First-principles data

When a surface O atom (bonded to Si, and to Si of the adsorbate; level with the adsorbate-free surface's top heavy atom) beside the adsorbed product of the step O-H* + SiH(NMe2)3 → O-Si(NMe2)3* + H2 on α-cristobalite SiO2(101) with 4.9 single silanols per nm² (coverage 0.61 per nm²) is calculated with r²SCAN+rVV10 (remark: the product may have lower forms), the bond length O-Si is 1.60 Å and the bond length O-Si (to the adsorbate) is 1.64 Å.